First-principles data

We ran r2SCAN+rVV10 on TiF4 in P21/c (remark: without LO-TO splitting) and found that its highest-frequency Γ mode without LO–TO splitting is 798 1/cm.

We ran r2SCAN+rVV10 on TlPbPS4 in Pnma (remark: has imaginary modes; without LO-TO splitting) and found that its highest-frequency Γ mode without LO–TO splitting is 558 1/cm.

When rhombohedral ZnMn$_{3}$Cr$_{8}$S$_{16}$ in R3m is calculated with r2SCAN meta-GGA (remark: without LO-TO splitting), the highest-frequency Γ mode without LO–TO splitting is 388 1/cm.

We ran r2SCAN meta-GGA on monoclinic Cr$_{4}$O$_{2}$SeS in Pm (remark: without LO-TO splitting) and found that its highest-frequency Γ mode without LO–TO splitting is 541 1/cm.